First-principles data

1. RuO2 in #136, V_Ru–He complex: r²SCAN+rVV10 on rescaled r²SCAN geometries (remark: not checked against measurements; run without spin, though r2SCAN would give the crystal moments) log₁₀ cv for 50% He trapping at 100 °C (cv in vacancies per host atom) -21.1, log₁₀ cv for 50% He trapping at 400 °C (cv in vacancies per host atom) -11.9, log₁₀ cv for 50% He trapping at 800 °C (cv in vacancies per host atom) -7.6
2. TiAlN2 in I41/amd, He trapped at a vacancy of Al: r2SCAN (remark: not checked against measurements; the lone vacancy reconstructs, with one Ti atom moved from its own site to a site of Al) log₁₀ cv for 50% He trapping at 100 °C (cv in vacancies per host atom) -54.3, log₁₀ cv for 50% He trapping at 400 °C (cv in vacancies per host atom) -30.1, log₁₀ cv for 50% He trapping at 800 °C (cv in vacancies per host atom) -18.9
3. WSi2 in I4/mmm, He trapped at a vacancy of Si: r²SCAN+rVV10 on rescaled r²SCAN geometries (remark: not checked against measurements) log₁₀ cv for 50% He trapping at 100 °C (cv in vacancies per host atom) -52.9, log₁₀ cv for 50% He trapping at 400 °C (cv in vacancies per host atom) -29.6, log₁₀ cv for 50% He trapping at 800 °C (cv in vacancies per host atom) -18.8